Simulation summary

Formula, Symmetry, Case, Functional, Remark, Result
adsorbed SiH3 on silicon-terminated MoSi2(10-11) (hexagonal polymorph), -, -, RPBE//rev-vdW-DF2, "the same calculation in rev-vdW-DF2 missed its lab check; some starts fell apart, so it may be short-lived", ΔE_form (ref. SiH4(g) and H2(g)) -0.27 eV
phosphorus at the Σ19 (116)[1-10] symmetric tilt boundary of body-centered cubic Mo, -, one impurity atom per 0.61 nm², r²SCAN, this method missed its lab check, segregation energy at the preferred site with respect to the substitutional position in bulk Mo (negative = exothermic) -2.52 eV
"Al2O3(0001) (α phase, bare surface)", -, "etch step *Al + *OH + HCl(g) → *Al-Cl + H2O(g) (HCl turning OH into H2O; once the site has reacted with 1 HCl), 1.37 nm² supercell", transition-state theory on rev-vdW-DF2//r²SCAN+rVV10, not checked against measurements; a barrierless path may exist; the barrier may be largely the molecule's release from another site; the products lie above the transition state, "log10 r (r in s⁻¹ per free site) from the gas phase at 1 Torr, 600 °C 4.0; log10 of the kinetic constant in s⁻¹ for the adsorbed molecule passing over the barrier at 25 °C 4.3; log10 of the kinetic constant in s⁻¹ for the adsorbed molecule passing over the barrier at 250 °C 7.8; log10 of the kinetic constant in s⁻¹ for the adsorbed molecule passing over the barrier at 600 °C 9.6"
clean a-InGaZnO4 slab, -, "Cl atom (bonded to Ga of the surface) of reacted SiHCl3 (split into Cl2HSi (on O and Zn) and Cl (on Ga)), adsorption density 0.86 nm⁻²", HSE06 ΔSCF on r²SCAN+rVV10 geometries, "not checked against measurements; one small patch, and a learned potential made the glass; other products may be lower", Cl 2p3/2 CLS vs. Si-bonded Cl in gas-phase SiHCl3 -1.83 eV
aqueous equilibrium [NbO(OH)4(H2O)]⁻ + C6H8O7 ⇌ [Nb(C6H5O7)(OH)3]⁻ + 3 H2O, -, "ligand, in any protonation state: citrate", ωB97M-V/SMD//B3LYP-D4 with no outer waters, "not checked against measurements, and ωB97M-V/SMD's mean absolute error on binding constants is 8.1 log units", log10(K_eq) at T = 25 °C 16.7; Δ_rG⦵(25 °C) -95.5 kJ mol⁻¹
the gas-phase dissociative ionization e⁻ + BHEt → BEt⁺ (rearranged) + H + 2 e⁻, -, -, PBE0-D3(BJ)//ωB97X-D3(BJ), not checked against measurements, 0 K thermochemical limit for the reaction 11.52 eV
amorphous In-Ga-Zn oxide (In:Ga:Zn = 2:1:2), -, "O atom (bonded to 2 In and 1 Ga; to 2 In, 1 Ga and 1 Zn without the defect; 2.71 Å from the defect) at an O vacancy holding one H (charge -1; as H on metal; the missing O was bonded to 3 In and 1 Ga; nearest metals Ga at 1.6 Å, In at 2.2 Å, In at 2.4 Å, In at 2.5 Å and Ga at 3.4 Å)", LAK on r²SCAN geometries, "such values missed their lab check; a learned potential made the glass; it may ionize in a larger cell; metals trap two of the electrons, and in HSE06 such forms are almost never as stable as charge +1; includes a lasting rearrangement of the glass", ¹⁷O quadrupole coupling constant (C_Q) 3.52 MHz
a single Cu adatom on two layers of pseudomorphic Ti on Ta(110), -, -, PBEsol, the added element's arrangement is assumed, "shortest distance to an Ti atom at the most stable adsorption site 2.51 Å; height above the topmost atom of the clean surface at the most stable adsorption site 1.77 Å; Bader charge at the most stable site -0.72 e; adatom local spin magnetic moment, magnitude, by Hirshfeld analysis at the energetically most favorable site 0.00 μ_B"
quartz (SiO2), P3_221, "Hf_Si-O_i pair, in the q = -2 charge state", r²SCAN, such values missed their lab check, "initial-state chemical shift of the oxygen 1s binding energy for one atom 0.6 Å from the centre of the defect, referenced to the perfect lattice -3.49 eV; initial-state chemical shift of the oxygen 1s binding energy for one atom 1.9 Å from the centre of the defect, referenced to the perfect lattice -3.01 eV; initial-state O 1s core-level binding-energy shift relative to the perfect crystal (single atom 2.7 Å from the defect center, lower value of the 2 inequivalent sites at that distance) -2.36 eV; initial-state O 1s core-level binding energy shift relative to the pristine crystal for an atom 2.7 Å from the defect center (higher value of 2 inequivalent site types at that distance) -1.53 eV; initial-state O 1s core-level binding-energy shift relative to the perfect crystal (single atom 2.8 Å from the defect center, lower value of the 2 inequivalent sites at that distance) -2.91 eV; initial-state O 1s core-level binding energy shift relative to the pristine crystal for an atom 2.8 Å from the defect center (higher value of 2 inequivalent site types at that distance) -1.57 eV"
bare monoclinic ZrO2(-111), -, "C atom (bonded to 3 H and Si; one of 3 alike) of intact adsorbed SiMe3(NMe2), coverage 0.75 per nm²", PBEsol ΔSCF on r²SCAN+rVV10 geometries, not checked against measurements, C 1s core-level shift (CLS) from the C site with 3 H and one Si as nearest neighbors in an isolated DMATMS molecule 0.17 eV
amorphous Y2Si2O7, -, "reaction Si-O + H2O → Si-OH + H-O of one molecule with one Si-O bond, at one 1.62 Å bond picked for a low transition state, with the attacked Si bonded to 4 O, and the leaving O to 1 Si and 2 Y at angles of 94° and 126° to the bond", r²SCAN+rVV10, not checked against measurements; a learned potential made the glass; other bonds change too; the search is unsure in glasses with a metal, energy of the pre-reaction complex relative to the gas-phase molecule and the bare glass -1.13 eV
CHC adsorbed on Ir(111) precovered with 4.8 CH3C per nm², -, 1.03 nm² cell, rev-vdW-DF2, -, sum of net atomic Bader charges over the adsorbate -0.49 e; work function shift upon adsorption -0.18 eV; harmonic ν_max of the adsorbate 3142 cm-1
amorphous In-Ga-Zn oxide (In:Ga:Zn = 1:1:4), -, "Zn atom (bonded to 4 O; 3.14 Å from the defect) at an O vacancy (charge +2; the missing O was bonded to 1 In, 1 Ga and 2 Zn; nearest metals Zn at 1.7 Å, Zn at 2.1 Å, Ga at 2.3 Å, In at 2.7 Å and Zn at 3.1 Å)", LAK on r²SCAN geometries, such values missed their lab check; a learned potential made the glass, zinc-67 quadrupolar coupling C_Q -20.6 MHz
polar Pca2₁ HfO2 containing Sc on 6.25% of cation sites together with compensating O-site vacancies on 1.56% of O sites, -, "(001) film, -3% biaxial strain, Hf30Sc2O63 SQS cell, single domain, axis 1 = long axis, axis 3 ∥ P (fluorite reference)", LDA, not checked against measurements, elastic modulus C44 91 GPa; elastic modulus C55 107 GPa; elastic modulus C66 151 GPa
monoclinic HfO2, P2_1/c, "Cu_Hf center, charge +1, spin 1, about C1 symmetry, nucleus: O with 1 Cu at 1.84 Å and 2 Hf at 2.32 to 2.41 Å, with the most spin", HSE06, "a lower, rearranged state exists; the ground state is unsure", p contribution to the site's PAW-sphere spin magnetisation 0.723 electrons
Al2Cu, I4/mcm, "freestanding 0.95-nm-diameter nanowire oriented along the [110] direction, 42-atom Al28Cu14 repeat unit", r²SCAN, -, average bond length change upon relaxation from the ideal cut -1.1 %; maximum wire width measured from nucleus to nucleus 8.9 Å
the gas-phase dissociative ionization e⁻ + TiClBr2 → TiClBr + Br⁺ + 2 e⁻, -, -, r²SCAN-D4//ωB97X-D3(BJ), not checked against measurements, 0 K thermochemical limit for the reaction 15.85 eV
amorphous In-Ga-Zn oxide (In:Ga:Zn = 2:1:3), -, "O atom (bonded to 2 In, 1 Ga and 1 Zn; 3.65 Å from the defect) at interstitial H (charge -1; as a hydroxyl; nearest metals Ga at 2.4 Å, Zn at 2.5 Å, Zn at 2.5 Å, In at 2.5 Å and Zn at 2.6 Å)", r²SCAN, "such values missed their lab check; a learned potential made the glass; it may ionize in a larger cell; metals trap two of the electrons, and in HSE06 such forms are almost never as stable as charge +1; includes a lasting rearrangement of the glass", ¹⁷O quadrupole coupling constant (C_Q) 2.73 MHz; EFG asymmetry parameter η 0.86
a free-standing (001) film of 10 cation layers cut from rutile (P42/mnm) TiO2, -, "in-plane lattice relaxed, with areas as cut, bare", r²SCAN+rVV10, not checked against measurements, "vertical distance from cation layer 1 to cation layer 2, counted from the surface and averaged over the upper and lower faces 0.817 Å; vertical distance from cation layer 2 to cation layer 3, counted from the surface and averaged over the upper and lower faces 2.062 Å; vertical distance from cation layer 3 to cation layer 4, counted from the surface and averaged over the upper and lower faces 1.059 Å; vertical distance from cation layer 4 to cation layer 5, counted from the surface and averaged over the upper and lower faces 1.884 Å; vertical distance from cation layer 5 to cation layer 6, counted from the surface and averaged over the upper and lower faces 1.121 Å"
amorphous Ga2O3, -, "Ga atom (bonded to 5 O; 3.76 Å from the defect) at interstitial H (charge -1; as H on metal; nearest metals Ga at 1.6 Å, Ga at 2.5 Å, Ga at 2.6 Å, Ga at 2.8 Å and Ga at 3.7 Å)", LAK on r²SCAN geometries, such values missed their lab check; a learned potential made the glass; usually not the lowest form at this charge; includes a lasting rearrangement of the glass, ⁷¹Ga quadrupole coupling constant (C_Q) 8.4 MHz
AlPt, P2_13, "freestanding 2.93 nm (100) film, 24 atomic layers thick, both Al/Pt surface layers 0.92 Å above the subsurface Al/Pt layer as cut", r²SCAN, this method missed its lab check on elements' work functions, work function Φ 4.52 eV
Al(CH3)F* → Al(CH3)* + F* on Ru(0001), -, -, optB88-vdW//rev-vdW-DF2, this method puts whole depositions too far uphill, "surface reaction energy ΔE, each adsorbate in its own cell 0.89 eV"
the Σ41 (338)[1-10] symmetric tilt grain boundary in bcc Nb, -, -, PBEsol, not checked against measurements; may depend on the cell's size, W_sep 4.35 J m-2
solid In(tBu)3, -, "molecular crystal, space group P21/c, 4 formula units per primitive cell", PBE0-D4//rev-vdW-DF2, the same calculation in rev-vdW-DF2 missed its lab check on differences between like compounds, "ΔE_sub (static, no vibrations) 79.6 kJ mol⁻¹; ΔH_sub(298 K) estimated as ΔE_static − 2RT 74.7 kJ mol⁻¹; D4 dispersion contribution to the static sublimation energy 93.7 kJ mol⁻¹"
"Si(100)-(2×1) with two F atoms per dimer, one at each end", -, "Cl atom (in Cl2HSi; bonded to Si; one of 2 alike) of reacted SiHCl3 (split into Cl2FHSi (with F from the slab, with no bond to the surface) and Cl (on Si)), adsorption density 0.85 nm⁻²", PBEsol ΔSCF on r²SCAN+rVV10 geometries, not checked against measurements; other products may be lower, Cl 2p3/2 CLS vs. Si-bonded Cl in gas-phase SiHCl3 -0.75 eV
reaction SiCl* → Cl* + Si* on Si-terminated NbSi2(10-12), -, -, rev-vdW-DF2, not checked against measurements, "surface reaction energy ΔE, each adsorbate in its own cell -0.10 eV"
gaseous MoOBr3, -, name: tribromooxomolybdenum, PBE0-D3(BJ)//ωB97X-D3(BJ), not checked against measurements, vertical ionization potential 8.60 eV; adiabatic ionization energy 8.34 eV; EA_v 2.69 eV; electron affinity (adiabatic) 3.13 eV; vertical electron detachment energy of the anion 3.47 eV
bare W(110) slab, -, "surface W atom (bonded to 10 W, and to Cl of the adsorbate; level with the adsorbate-free surface's top heavy atom; one of 8 alike) beside the adsorbed product of the step MoCl4* → MoCl3* + Cl* (earlier: MoCl5 dissociates at its bond to Cl), adsorption density 0.88 nm⁻²", r²SCAN ΔSCF on r²SCAN+rVV10 geometries, "its lab check passed, but had no case like this; the product may have lower forms", W 4f7/2 core-electron binding energy (CEBE) from E_F on a scale anchored to one measured line 31.19 eV; W 4f7/2 relative binding energy (substrate line set to zero) -0.21 eV; W 4f7/2 initial-state shift vs. the substrate line -0.02 eV; final-state term of ΔE_B(W 4f7/2) relative to the substrate peak -0.19 eV
InP, -, "interstitial aluminum diffusion, path: the lowest for long-range travel, charge +3", PBEsol, -, migration energy 1.37 eV
amorphous In-Ga mixed oxide with a molar In-to-Ga ratio of 3:1, -, "O atom (bonded to 3 In at 2.02 to 2.08 Å), defect-free, melt-quenched sample 1", HSE06 on r²SCAN geometries, such values missed their lab check; a learned potential made the glass, ¹⁷O quadrupole coupling constant (C_Q) 5.68 MHz
Zn in place of one Al atom in the top plane of the Al/Ni-terminated NiAl(110) surface, -, -, RPBE on rescaled rev-vdW-DF2 geometries, the same calculation in rev-vdW-DF2 missed its lab check on pure metals, "E_sub (Zn replacing Al, solid Zn and Al as references) 0.59 eV; segregation energy E_seg with respect to the same type of site at a depth of 4.2 Å (negative if this site is favoured) -0.18 eV"
reaction of H3O⁺(aq) with the SiCN model cluster Si(NH2)3-NHSi(CH3)3 that hydrolyzes the Si–N bond, -, "extra explicit waters: 3, etchant: 1 M, mechanism: associative", LC-ωPBE-D3(BJ)/SMD//B3LYP-D4, "this method missed its lab check; the change with temperature is unreliable; probably overstates the barrier, as another protonated group would leave first; ωB97M-V's Si-N barriers are far below those from measured etch rates", log10 of the reaction rate per bond in 1/s from the Eyring equation at 80 °C with 1 M etchant 4.8; log10 of the reaction rate per bond in 1/s from the Eyring equation at 160 °C with 1 M etchant 6.2